Calculated properties

Compound  Space group  Case  Functional  Remark  Result
wz-AlN:Sr,Hf with 8.33% Sr and 8.33% Hf as percentages of all cation sites  -  zero stress, one Al40Sr4Hf4N48 special quasirandom structure (SQS)  r2SCAN+rVV10  -  effective number of nearest neighbors of Al 3.9; mean bond distance of Al to its bonded neighbours 1.905 angstrom; effective number of nearest neighbors of Sr 4.1; mean bond distance of Sr to its bonded neighbours 2.373 angstrom; effective number of nearest neighbors of Hf 4.1; mean bond distance of Hf to its bonded neighbours 2.058 angstrom
near-interface Hf_Ga plus H in an a-HfO2/a-InGa3Zn2O8 stack  -  2.8 Å into the a-InGa3Zn2O8 from interface 1  HSE06  one site in one model  net spin moment, q = +2 0.00 μB
reaction Rh(CH2CHCHCH2)Cp(g) + 1/4 CH3CH2OH(g) → Rh(s) + CpH(g) + CH2CHCHCH2(g) + 1/4 CH2CO(g)  -  -  CCSD(T) with measured sublimation enthalpies  -  298 K reaction enthalpy 0.47 eV
low-density amorphous InGaZnO4 (5.53 g/cm³)  -  Ga atom (bonded to 4 O; to 5 O without the defect; 3.11 Å from the defect) at interstitial H (charge -1; as a hydroxyl; nearest metals Ga at 2.4 Å, Zn at 2.5 Å, Zn at 2.5 Å, Zn at 2.9 Å and Ga at 3.1 Å)  r2SCAN  not checked against measurements; a learned potential made the glass; it may ionize in a larger cell; metals trap two of the electrons, and in HSE06 such forms are almost never as stable as charge +1; includes a lasting rearrangement of the glass; without the cell's charged background, about 0.2 eV higher per unit of positive charge; with the core hole its sign may differ  initial-state gallium 1s core-electron binding energy minus its mean value in the film without defects 0.04 eV; initial-state Ga 1s core-level binding energy shift relative to the same atom in the defect-free structure 0.01 eV
clean (001) surface of silicon with 2×1 periodicity  -  reaction Si2H6(g) → Si2H5* + H* (dissociative adsorption) at the two atoms of one dimer (bare Si and bare Si), slab model with a 2.36 nm² lateral cell  RPBE//r2SCAN+rVV10  r2SCAN+rVV10 missed its lab check on barriers  surface reaction barrier from the adsorbed reactant, E_act 0.18 eV; E_TS − E(separated reactants) 0.31 eV; ΔE‡_rev 1.90 eV; overall activation energy, largest rise from any state to a later one 0.31 eV
fcc Cu(111) / Al-terminated Cmmm Al2Ti(001) junction  -  sequence from the lowest layer up, 18:4 near-coincidence of surface cells, strains within 2.5%, 2° rotation between one crystal's close-packed rows and the next's  RPBE  the same calculation in r2SCAN missed its lab check; an idealized interface  work of adhesion between lower copper and upper Al2Ti 2.35 J/m²
bare tetragonal W2N(001), of the β-Mo2N type  -  reaction SiMe3(NMe2) → SiMe3* + NMe2* (SiMe3(NMe2) = (dimethylamino)trimethylsilane), 1.46 nm² of surface per supercell  RPBE//r2SCAN+rVV10  not checked against measurements; its electronic state is in doubt; the slab has a lower form  reaction energy to the adsorbed products, relative to the separated reactants 0.68 eV
O vacancy in amorphous Ta2O5 stack with TiN(001) electrodes and 5.2 extra O per nm²  -  amorphous Ta2O5 region, 4.2 Å away from the last atomic plane of the electrode at interface 2, bonded to 2×Ta, 8.6×10¹³ cm⁻²  r2SCAN  one site in one model; only metastable here  change in the electrode's Bader electron count caused by the defect 0.01; shortest Ta-Ta distance across the vacancy 3.03 angstrom
second intermediate in the aqueous cleavage of the Si-O bond of Si(OH)3-OSiF3 (a cluster model of SiO2) by water  -  3 further explicit waters, in pure water, associative path; at this point: adduct  B3LYP-D4/C-PCM  -  Si–O_LG distance (LG: leaving group) 1.812 angstrom
CoSi2(111) (bare, Si-Co-Si termination)  -  surface Co atom (bonded to 7 Si, and to Mo of the adsorbate; 0.2 Å below the adsorbate-free surface's top heavy atom) beside reacted MoF6 (split into F4Mo (on Co and Si) and 2 × F (on Si)), at a coverage of 0.91/nm²  PBEsol ΔSCF on r2SCAN+rVV10 geometries  its lab check passed, but had no case like this; its calibration, in a metal, may not carry over; other products may be lower  Co 2p3/2 binding energy (referenced to the Fermi level, calibrated to one measured line) 779.11 eV
NiAl  #221  Mg_{Al}  PBEsol  not checked against measurements  defect formation energy relative to the lowest-energy Mg site at the Ni-rich limit where a native defect becomes spontaneous 0.00 eV; defect formation energy relative to the lowest-energy Mg site at the Al-rich limit where a native defect becomes spontaneous 0.00 eV; formation energy relative to the most stable Mg site, at the midpoint of the chemical potential range 0.00 eV
gas-phase reaction [Sc(OSiMe3)3]2 → 2 Sc(OSiMe3)3  -  -  a collision-limit estimate on ωB97M-V//PBE0-D3(BJ)  not checked against measurements  log10 of an upper bound on the high-pressure rate constant in s⁻¹ at 200 °C -8.7; log10 of an upper bound on the high-pressure rate constant in s⁻¹ at 300 °C -2.7; log10 of an upper bound on the high-pressure rate constant in s⁻¹ at 400 °C 1.5
threefold-coordinated Ge with two Si and one Ge neighbours and an unpaired dangling bond, near SiO2 on relaxed Si0.25Ge0.75(001)  -  1.4 Å into the Si0.25Ge0.75 from interface 1, total charge 0, reaction: Ge• + HF → Ge-F + H  r2SCAN + harmonic transition-state theory  one path at one site in one model; the released atom ends up bonded, not free; only H's modes are counted; no tunnelling; not checked against measurements  hydrogen/deuterium rate ratio of the forward reaction at 125 °C 5.4; hydrogen/deuterium rate ratio of the forward reaction at 400 °C 2.8; factor by which the reverse reaction is faster with hydrogen than with deuterium at 125 °C 2.6; factor by which the reverse reaction is faster with hydrogen than with deuterium at 400 °C 1.8
reactant complex of the gas-phase ligand exchange Ir(MeCp)(chd) + Al(CH3)3 → Ir(CH3)(chd) + Al(MeCp)(CH3)2  -  singlet; chd: 1,3-cyclohexadiene  PBE0-D3(BJ)//ωB97X-D3(BJ)  not checked against measurements  ΔH_298 with respect to the isolated reactants -26.7 kJ/mol
a-Si3N4 with an areal density of 4.3 per nm² for NH2 and 4.3 per nm² for NH  -  reaction Ru(PhEt)(Et-chd) → Ru(PhEt)* + Et-chd (Ru(PhEt)(Et-chd) = (1-ethyl-1,4-cyclohexadiene)(ethylbenzene)ruthenium), 1.16 nm² of surface per supercell  r2SCAN+rVV10  not checked against measurements; its edge-sharing tetrahedra may be unusually reactive; one patch of a glass that a learned potential made; the slab has a lower form  reaction energy to the adsorbed products, relative to the separated reactants 1.05 eV; energy of the separated products relative to the separated reactants 1.61 eV; byproduct desorption energy, E_des 0.56 eV
cubic diamond (C)  -  Hg_{C}, charge-state-specific ground-state geometry  HSE06  the spin is unsure  CTL (0/-1) referenced to the valence band edge, cell volume changed hydrostatically by -1.5% 2.782 eV; CTL (0/-1) referenced to the valence band edge, cell volume changed hydrostatically by +1.5% 2.739 eV; charge transition level ε(0/-1) relative to the VBM at -2% biaxial strain in the (001) plane, most favorable defect orientation 2.754 eV; charge transition level ε(0/-1) relative to the VBM at +2% biaxial strain in the (001) plane, most favorable defect orientation 2.398 eV; (0/-1) charge transition level above the VBM at -1% strain under uniaxial stress along [110], most favorable defect orientation 2.693 eV; (0/-1) charge transition level above the VBM at +1% strain under uniaxial stress along [110], most favorable defect orientation 2.746 eV